First-principles data

gas-phase addition Mo((CH3)3CN)2(N(CH3)2)2 + BH3 → MoH(BH2NC(CH3)3)((CH3)3CN)(N(CH3)2)2 / ωB97M-V//ωB97X-D3(BJ) (remark: not checked against measurements) / transition-state enthalpy at 298 K (relative to the separated reactants, singlet path, step 2 of 2): -83.7 kJ/mol
gas-phase ligand exchange Ti(N(CH3)2)3Cp + Zn(C2H5)2 → Ti(N(CH3)2)2(C2H5)Cp + Zn(N(CH3)2)(C2H5) / r2SCAN-D4//ωB97X-D3(BJ) (remark: not checked against measurements; part of the path wasn't followed, so the barrier may be higher) / transition-state enthalpy at 298 K (relative to the separated reactants, singlet path): 72.1 kJ/mol
vapor-phase ligand metathesis of MoOCl$_4$ with In(CH$_3$)$_3$ giving MoO(CH$_3$)Cl$_3$ and In(CH$_3$)$_2$Cl / r2SCAN-D4//ωB97X-D3(BJ) (remark: not checked against measurements; part of the path wasn't followed, so the barrier may be higher) / transition-state enthalpy at 298 K (relative to the separated reactants, singlet path): -17.1 kJ/mol
gas-phase ligand exchange Mo(CH2CHCH2)Cp(CO)2 + AlI3 → MoCpI(CO)2 + Al(CH2CHCH2)I2 / r2SCAN-D4//ωB97X-D3(BJ) (remark: not checked against measurements) / transition-state enthalpy at 298 K (relative to the separated reactants, singlet path, step 1 of 2): 45.1 kJ/mol
gas-phase silylation Rh(Me-amd)(CO)2 + SiH4 → Rh(SiH3)(CO)2 + HMe-amd, HMe-amd: N,N'-dimethylacetamidine, Me-amd: N,N'-dimethylacetamidinate / PW6B95-D3(BJ)//ωB97X-D3(BJ) (remark: not checked against measurements; DFT didn't confirm the whole path; the saddle lies below the separated products; part of the path wasn't followed, so the barrier may be higher) / transition-state enthalpy at 298 K (relative to the separated reactants, singlet path): 63.1 kJ/mol
gas-phase ligand exchange Ir(hfac)(CO)2 + AlCl3 → IrCl(CO)2 + Al(hfac)Cl2, hfac: hexafluoroacetylacetonate / r2SCAN-D4//ωB97X-D3(BJ) (remark: not checked against measurements) / transition-state enthalpy at 298 K (relative to the separated reactants, singlet path, step 1 of 2): -46.5 kJ/mol
the gas-phase ligand exchange BBr3 + AlI3 → BBr2I + AlBrI2 / CCSD(T)//ωB97X-D3(BJ) (remark: not checked against measurements; its basis overbinds saddles with such heavy atoms, so the barrier is probably too low) / transition-state enthalpy at 298 K (relative to the separated reactants, singlet path, step 1 of 2): -17.6 kJ/mol
protonolysis reaction HfI4 + (CH3)2NNH2 → Hf(CH3N(CH3)NH)I3 + HI in the gas phase / PW6B95-D3(BJ)//ωB97X-D3(BJ) (remark: the same calculation in ωB97M-V missed its lab check on activation energies) / transition-state enthalpy at 298 K (relative to the separated reactants, singlet path, step 1 of 2): 4.1 kJ/mol
gas-phase insertion MoH2(EtCp)2 + SiH2 → MoH(EtCp)2(SiH3) / PBE0-D3(BJ)//ωB97X-D3(BJ) (remark: the same calculation in ωB97M-V missed its lab check on activation energies) / transition-state enthalpy at 298 K (relative to the separated reactants, singlet path, step 1 of 2): -117.9 kJ/mol
vapor-phase ligand metathesis of MoO$_2$I$_2$ with BCl$_3$ giving MoO$_2$ClI and BCl$_2$I / r2SCAN-D4//ωB97X-D3(BJ) (remark: not checked against measurements; a lower saddle may exist) / transition-state enthalpy at 298 K (relative to the separated reactants, singlet path, step 1 of 2): 43.8 kJ/mol
the gas-phase protolysis IrF5I + HI → IrF4I2 + HF / PBE0-D3(BJ)//ωB97X-D3(BJ) (remark: the same calculation in ωB97M-V missed its lab check on activation energies; strong spin-orbit coupling is left out) / transition-state enthalpy at 298 K (relative to the separated reactants, quartet path, step 2 of 2): -53.6 kJ/mol
vapor-phase ligand metathesis of TiBr$_4$ with Ga(CH$_3$)$_3$ giving Ti(CH$_3$)Br$_3$ and Ga(CH$_3$)$_2$Br / ωB97M-V//ωB97X-D3(BJ) (remark: not checked against measurements) / transition-state enthalpy at 298 K (relative to the separated reactants, singlet path, step 2 of 2): 3.3 kJ/mol